First-principles data

With r2SCAN, we obtain for neutral Al on the Ag site (next to 6 Ag, 1 Al and 7 Mg) in Mg-Ag-Al compound Mg₃Ag₄Al (space group R3̄m, rhombohedral) (32-site supercell) a density of states within about 0.4 eV of the Fermi level of 0.237 states/eV per atom. Calculations on the Ca-Ag-Ga compound CaAg₃Ga₂ (space group P6/mmm, hexagonal) with r2SCAN yield a density of states within about 0.4 eV of the Fermi level of 0.370 states/eV per atom. Calculations on the Ag-Al compound Ag₅Al₃ (space group I4mm, tetragonal) with HSE06 yield a density of states within about 0.4 eV of the Fermi level of 0.209 states/eV per atom. With HSE06, we obtain for TaRuCu4 (space group F-43m) a density of states within about 0.4 eV of the Fermi level of 0.436 states/eV per atom. Calculations on a neutral vacancy on the Sn sublattice (site 3 of 3) in Ni-In-Sn compound Ni₂InSn (space group Pmm2, orthorhombic) (24-site supercell) with PBEsol yield a density of states within about 0.4 eV of the Fermi level of 0.551 states/eV per atom. With HSE06, we obtain for Cr at the Pt position in A15 V₃Pt (on 1 of 8 sublattice sites) a density of states within about 0.4 eV of the Fermi level of 0.670 states/eV per atom. Calculations on Cl substituting for Te in PtTe (space group R-3m) (1 in 14) with SG4 yield a density of states within about 0.4 eV of the Fermi level of 0.441 states/eV per atom. With LDA, we obtain for Ge at the Bi position (site 1 of 2) in Ni-In-Bi compound Ni₂InBi (space group P6̄m2, hexagonal) (on 1 of 9 sublattice sites) a density of states within about 0.4 eV of the Fermi level of 0.655 states/eV per atom. Calculations on Al at the In position (10-fold site) in Ba-Sr-In compound Ba₄SrIn₆ (space group P6̄m2, hexagonal) (on 1 of 18 sublattice sites) with OFR2 yield a density of states within about 0.4 eV of the Fermi level of 0.690 states/eV per atom. Calculations on the Mg-Hf-Pd compound MgHf₂Pd₉ (space group P4/mmm, tetragonal) with r2SCAN+SOC yield a density of states within about 0.4 eV of the Fermi level of 0.487 states/eV per atom. With HSE06, we obtain for a neutral vacancy on the C sublattice (site 6 of 8) in zirconium tantalum carbide (Zr₃Ta₅C₈) (space group Cm, monoclinic) (48-site supercell) a density of states within about 0.4 eV of the Fermi level of 0.218 states/eV per atom. Calculations on Ta at the Ti position in Ti₂SiAs₃ (space group P4̄m2, tetragonal) (on 1 of 8 sublattice sites) with mBEEF yield a density of states within about 0.4 eV of the Fermi level of 0.319 states/eV per atom. Calculations on a neutral Ta vacancy (site 2 of 3) in Ta3MoC2 (space group P3m1) (24-atom cell) with r2SCAN yield a density of states within about 0.4 eV of the Fermi level of 0.426 states/eV per atom. With PBEsol, we obtain for Mg3Sc2Co2 (space group P2/m) a density of states within about 0.4 eV of the Fermi level of 0.770 states/eV per atom. With HSE06, we obtain for a neutral vacancy on the Cu sublattice in Pd-Au-Cu-In compound PdAu₃Cu₂In₃ (space group P6̄2m, hexagonal) (27-site supercell) a density of states within about 0.4 eV of the Fermi level of 0.306 states/eV per atom. With WC, we obtain for L12 Pt₃Sn (space group Pm3̄m, cubic) a density of states within about 0.4 eV of the Fermi level of 0.346 states/eV per atom. With PBEsol, we obtain for the Sc-Ir-Al-Ga compound Sc₃Ir₆Al₂Ga₁₉ (space group P1, triclinic) (middle dopant–dopant configuration) a density of states within about 0.4 eV of the Fermi level of 0.420 states/eV per atom. Calculations on the Ta-Nb-Ir compound TaNb₃Ir₈ (space group P1, triclinic) with PBEsol yield a density of states within about 0.4 eV of the Fermi level of 0.704 states/eV per atom and an energy of mixing from TaIr2 and NbIr2 in the C2/m structure of 0.227 meV/atom. With r2SCAN, we obtain for Ni substituting for Pd in Ca4PdAg (space group P4/mcc) (1 in 4) a density of states within about 0.4 eV of the Fermi level of 0.649 states/eV per atom. Calculations on zirconium titanium nitride (Zr₃Ti₂N₅) (space group I4/mmm, tetragonal) with r2SCAN+D3(BJ)-ATM yield a density of states within about 0.4 eV of the Fermi level of 0.405 states/eV per atom. Calculations on the V-Pt-Ga compound V₂Pt₉Ga (space group P4/mmm, tetragonal) with PBEsol yield a density of states within about 0.4 eV of the Fermi level of 0.864 states/eV per atom, a spin polarisation near the Fermi level of 48.54 % and a largest spin moment on one atom of 1.057 μB. Calculations on a neutral vacancy on the vanadium sublattice (site 2 of 2) in vanadium niobium molybdenum telluride (V₂NbMoTe₈) (space group Pmm2, orthorhombic) (24-site supercell) with r2SCAN yield a density of states within about 0.4 eV of the Fermi level of 0.545 states/eV per atom, a spin polarisation near the Fermi level of 25.85 % and a largest spin moment on one atom of 1.097 μB. With PBEsol, we obtain for neutral Pd on the Zr site in Zr-Pd compound ZrPd₃ (space group I4/mmm, tetragonal) (32-site supercell) a density of states within about 0.4 eV of the Fermi level of 0.542 states/eV per atom. With HISS, we obtain for InGa₂N₂As (space group Imm2, orthorhombic) a density of states within about 0.4 eV of the Fermi level of 0.055 states/eV per atom.